DFT results

When an O atom (bonded to 4 Zn at 1.93 to 2.17 Å) in amorphous In-Zn-O with In:Zn = 1:2 (pristine, quenched model 3) is calculated with HSE06 on r2SCAN geometries (remark: such values missed their lab check; a learned potential made the glass), the quadrupole coupling C_Q of ¹⁷O is -2.70 MHz.
When an O atom (bonded to 3 Ga; 2.92 Å from the defect) at an O vacancy (charge 0; the missing O was bonded to 3 Ga; nearest metals Ga at 1.4 Å, Ga at 1.5 Å, Ga at 2.3 Å, Ga at 3.3 Å and Ga at 3.3 Å) in amorphous Ga2O3 is calculated with DFT-r2SCAN (remark: such values missed their lab check; a learned potential made the glass), the quadrupole coupling C_Q of ¹⁷O is 5.46 MHz and the field-gradient asymmetry η is 0.30.
When an O atom (bonded to 3 Ga at 1.83 to 2.00 Å) in amorphous In-Ga-O with In:Ga = 1:5 (pristine, quenched model 6) is calculated with DFT-r2SCAN (remark: such values missed their lab check; a learned potential made the glass), the quadrupole coupling C_Q of ¹⁷O is 5.97 MHz and the field-gradient asymmetry η is 0.47.
We ran LAK on r2SCAN geometries on an O atom (of a hydroxyl; neighbours Zn at 2.04 Å (which has 4 O), Zn at 2.05 Å (4 O), Zn at 2.12 Å (4 O); H at 0.979 Å; 0.98 Å from the defect) at interstitial H (charge +1; as a hydroxyl; nearest metals Zn at 2.3 Å, Zn at 2.4 Å, Ga at 2.5 Å, Zn at 2.5 Å and Zn at 2.5 Å) in amorphous Ga-Zn-O with Ga:Zn = 1:2 (remark: such values missed their lab check; a learned potential made the glass) and found that its quadrupole coupling C_Q of ¹⁷O is -5.58 MHz and its field-gradient asymmetry η is 0.51.
When an O atom (bonded to 1 Ga and 3 Zn; 2.78 Å from the defect) at interstitial H (charge -1; as H on metal; nearest metals Zn at 1.7 Å, Ga at 1.9 Å, Zn at 2.1 Å, Ga at 2.4 Å and Zn at 2.9 Å) in a-InGaZnO (In:Ga:Zn = 1:3:6) is calculated with LAK on r2SCAN geometries (remark: such values missed their lab check; a learned potential made the glass; usually not the lowest form at this charge; the sign means little, as η is near 1), the quadrupole coupling C_Q of ¹⁷O is -3.39 MHz.
When an O atom (bonded to 1 In, 1 Ga and 2 Zn; 2.41 Å from the defect) at an O vacancy holding one H (charge -1; as H on metal; the missing O was bonded to 2 In, 1 Ga and 1 Zn; nearest metals In at 1.8 Å, In at 2.2 Å, Ga at 2.4 Å, Zn at 2.8 Å and Zn at 3.4 Å) in a-InGaZnO (In:Ga:Zn = 2:1:3) is calculated with HSE06 on r2SCAN geometries (remark: such values missed their lab check; a learned potential made the glass; it may ionize in a larger cell; metals trap two of the electrons, and in HSE06 such forms are almost never as stable as charge +1; includes a lasting rearrangement of the glass), the quadrupole coupling C_Q of ¹⁷O is -1.96 MHz.
When an O atom (bonded to 2 Ga and 2 Zn; 3.68 Å from the defect) at an O vacancy holding two H (charge 0; as two H on metals; the missing O was bonded to 2 Ga and 2 Zn; nearest metals Ga at 2.2 Å, Ga at 2.4 Å, Zn at 2.5 Å, Zn at 2.6 Å and Ga at 3.6 Å) in amorphous Ga-Zn oxide (Ga:Zn = 2:1) is calculated with HSE06 on r2SCAN geometries (remark: such values missed their lab check; a learned potential made the glass), the quadrupole coupling C_Q of ¹⁷O is -2.36 MHz.
We ran HSE06 on r2SCAN geometries on an O atom (bonded to 3 Ga; 2.37 Å from the defect) at interstitial H (charge -1; as a hydroxyl; nearest metals Ga at 2.3 Å, Ga at 2.4 Å, Ga at 2.4 Å, Zn at 2.7 Å and Ga at 3.1 Å) in amorphous Ga-Zn-O with Ga:Zn = 5:1 (remark: such values missed their lab check; a learned potential made the glass; metals trap two of the electrons; includes a lasting rearrangement of the glass) and found that its quadrupole coupling C_Q of ¹⁷O is 5.84 MHz.
When an O atom (bonded to 1 In and 2 Ga; 2.48 Å from the defect) at an O vacancy holding one H (charge +1; as H on metal; the missing O was bonded to 1 In and 3 Ga; nearest metals Ga at 1.9 Å, Ga at 1.9 Å, Ga at 2.2 Å, In at 2.3 Å and Ga at 3.4 Å) in amorphous In-Ga-O with In:Ga = 1:2 is calculated with DFT-r2SCAN (remark: such values missed their lab check; a learned potential made the glass), the quadrupole coupling C_Q of ¹⁷O is 5.49 MHz and the field-gradient asymmetry η is 0.50.
We ran DFT-r2SCAN on an O atom (bonded to 2 In and 2 Ga; 3.41 Å from the defect) at an O vacancy holding one H (charge -1; as H on metal; the missing O was bonded to 2 In and 1 Ga; nearest metals Ga at 1.9 Å, In at 2.1 Å, In at 2.3 Å, In at 3.2 Å and Ga at 3.3 Å) in amorphous In-Ga-O with In:Ga = 2:1 (remark: such values missed their lab check; a learned potential made the glass; metals trap two of the electrons, and in HSE06 such forms are almost never as stable as charge +1) and found that its quadrupole coupling C_Q of ¹⁷O is -2.74 MHz and its field-gradient asymmetry η is 0.89.
We ran DFT-r2SCAN on an O atom (bonded to 4 Zn; 2.93 Å from the defect) at an O vacancy (charge +2; the missing O was bonded to 4 Zn; nearest metals Zn at 2.1 Å, Zn at 2.6 Å, Zn at 2.7 Å, Zn at 2.8 Å and Zn at 3.4 Å) in amorphous Ga-Zn oxide (Ga:Zn = 1:5) (remark: such values missed their lab check; a learned potential made the glass) and found that its quadrupole coupling C_Q of ¹⁷O is -2.39 MHz and its field-gradient asymmetry η is 0.89.
When an O atom (bonded to 2 In and 2 Zn; 3.46 Å from the defect) at an O vacancy (charge +2; the missing O was bonded to 4 Zn; nearest metals Zn at 2.5 Å, Zn at 2.6 Å, Zn at 2.6 Å, Zn at 2.9 Å and Zn at 3.0 Å) in a-InGaZnO (In:Ga:Zn = 5:1:6) is calculated with HSE06 on r2SCAN geometries (remark: such values missed their lab check; a learned potential made the glass), the quadrupole coupling C_Q of ¹⁷O is 4.16 MHz.
We ran LAK on r2SCAN geometries on an O atom (bonded to 1 In and 2 Ga; 2.85 Å from the defect) at an O vacancy holding one H (charge -1; as H on metal; the missing O was bonded to 1 In and 2 Ga; nearest metals Ga at 1.8 Å, In at 2.4 Å, Ga at 2.8 Å, In at 3.4 Å and Ga at 3.5 Å) in a-InGaZnO (In:Ga:Zn = 3:2:1) (remark: such values missed their lab check; a learned potential made the glass; it may ionize in a larger cell; metals trap two of the electrons, and in HSE06 such forms are almost never as stable as charge +1) and found that its quadrupole coupling C_Q of ¹⁷O is 5.28 MHz.
We ran LAK on r2SCAN geometries on an O atom (bonded to 1 Ga and 3 Zn; 2.99 Å from the defect) at interstitial H (charge -1; as H on metal; nearest metals Zn at 1.6 Å, Zn at 1.8 Å, Ga at 3.1 Å, Ga at 3.2 Å and Zn at 3.3 Å) in amorphous Ga-Zn-O with Ga:Zn = 1:1 (remark: such values missed their lab check; a learned potential made the glass; usually not the lowest form at this charge) and found that its quadrupole coupling C_Q of ¹⁷O is 2.24 MHz.
When an O atom (bonded to 2 In and 1 Ga at 1.84 to 2.17 Å) in a-InGaZnO (In:Ga:Zn = 2:3:1) (pristine, quenched model 8) is calculated with HSE06 on r2SCAN geometries (remark: such values missed their lab check; a learned potential made the glass), the quadrupole coupling C_Q of ¹⁷O is 6.61 MHz.
We ran DFT-r2SCAN on an O atom (bonded to 4 In; 3.11 Å from the defect) at an O vacancy (charge 0; the missing O was bonded to 4 In; nearest metals In at 1.8 Å, In at 2.1 Å, In at 2.2 Å, In at 2.8 Å and In at 3.5 Å) in a-InGaZnO (In:Ga:Zn = 4:1:1) (remark: such values missed their lab check; a learned potential made the glass; includes a lasting rearrangement of the glass) and found that its quadrupole coupling C_Q of ¹⁷O is -1.20 MHz and its field-gradient asymmetry η is 0.78.
We ran DFT-r2SCAN on an O atom (bonded to 3 In and 1 Zn at 2.04 to 2.36 Å) in amorphous In-Zn-O with In:Zn = 5:1 (pristine, quenched model 4) (remark: such values missed their lab check; a learned potential made the glass) and found that its quadrupole coupling C_Q of ¹⁷O is 1.96 MHz and its field-gradient asymmetry η is 0.77.
When an O atom (bonded to 1 In, 1 Ga and 2 Zn; 3.27 Å from the defect) at interstitial H (charge +1; as a hydroxyl; nearest metals Zn at 2.4 Å, Zn at 2.4 Å, Zn at 2.5 Å, In at 2.7 Å and Zn at 2.8 Å) in a-InGaZnO (In:Ga:Zn = 1:1:2) is calculated with HSE06 on r2SCAN geometries (remark: such values missed their lab check; a learned potential made the glass; includes a lasting rearrangement of the glass), the quadrupole coupling C_Q of ¹⁷O is 3.54 MHz.
When an O atom (bonded to 1 In and 2 Ga; 2.83 Å from the defect) at an O vacancy (charge 0; the missing O was bonded to 3 Ga; nearest metals Ga at 1.4 Å, Ga at 1.7 Å, Ga at 2.4 Å, Ga at 3.5 Å and In at 3.6 Å) in amorphous In-Ga-Zn oxide (In:Ga:Zn = 1:4:1) is calculated with DFT-r2SCAN (remark: such values missed their lab check; a learned potential made the glass), the quadrupole coupling C_Q of ¹⁷O is 4.46 MHz and the field-gradient asymmetry η is 0.32.
We ran DFT-r2SCAN on an O atom (bonded to 2 In and 2 Zn; to 2 In and 1 Zn without the defect; 2.73 Å from the defect) at an O vacancy with one H 3.0 Å away (charge -1; as H on metal; the missing O was bonded to 1 In, 1 Ga and 1 Zn; the metals nearest to the vacant site are Zn at 1.6 Å, In at 2.0 Å, Ga at 2.5 Å, Zn at 3.1 Å and Zn at 3.5 Å) in a-InGaZnO₄ model prepared by cooling at 270 K/ps (remark: such values missed their lab check; a learned potential made the glass; it may ionize in a larger cell; metals trap two of the electrons, and in HSE06 such forms are almost never as stable as charge +1; includes a lasting rearrangement of the glass) and found that its quadrupole coupling C_Q of ¹⁷O is 1.10 MHz and its field-gradient asymmetry η is 0.22.
We ran DFT-r2SCAN on an O atom (bonded to 3 In at 2.00 to 2.07 Å) in a-InGaZnO (In:Ga:Zn = 3:1:1) (pristine, quenched model 7) (remark: such values missed their lab check; a learned potential made the glass) and found that its quadrupole coupling C_Q of ¹⁷O is 5.25 MHz and its field-gradient asymmetry η is 0.47.
When an O atom (bonded to 3 In and 1 Zn; 3.56 Å from the defect) at interstitial H (charge -1; as a hydroxyl; nearest metals Zn at 2.5 Å, Zn at 2.6 Å, In at 2.7 Å, In at 2.8 Å and In at 2.9 Å) in amorphous In-Zn oxide (In:Zn = 2:1) is calculated with DFT-r2SCAN (remark: such values missed their lab check; a learned potential made the glass; metals trap two of the electrons, and in HSE06 such forms are almost never as stable as charge +1; includes a lasting rearrangement of the glass; the sign means little, as η is near 1), the quadrupole coupling C_Q of ¹⁷O is -0.78 MHz and the field-gradient asymmetry η is 0.94.